Q: What does r2SCAN+D3(BJ) give for a sheet of HfSnPtSe6 (R3) (2 layers)?
A: The electron affinity χ is 4.86 eV.

Q: What does r2SCAN+rVV10 give for the (100) surface of In4AlAs5 (I-4) (9.5 Å film)?
A: The electron affinity χ is 3.84 eV.

Task: estimate the PBEsol+D3(BJ) result for the (100) facet of LaInOSe2 (P4/nmm, no. 129) (8.2 Å thick layer).
Answer: electron affinity χ 3.22 eV

Task: estimate the DFT-r2SCAN result for the (010) surface of MgCdSSe (Pmc21) (14.4 Å film).
Answer: electron affinity χ 4.11 eV

Q: What does DFT-r2SCAN give for the (010) facet of lead mercury telluride (Pb5HgTe6) (C2/m, no. 12) (13.5 Å thick layer)?
A: The electron affinity χ is 3.68 eV.

Q: What does DFT-r2SCAN give for the (0001) surface of Lu2O3 (R-3c) (7.4 Å film)?
A: The electron affinity χ is 1.18 eV.
Experimentally, Lu2O3 (Ia-3) has an electron affinity of 2 eV.

Task: estimate the DFT-HSE06 result for a neutral tin-on-titanium antisite defect (SnTi) in a sheet of zirconium titanium tin sulfide (ZrTiSnS6) (periodic cell with 36 atoms).
Answer: electron affinity χ 5.55 eV

Task: estimate the HSE06+D3 result for an isolated sheet of Sb2S3 (P2_1/c, no. 14) (1 layer thick).
Answer: electron affinity χ 3.24 eV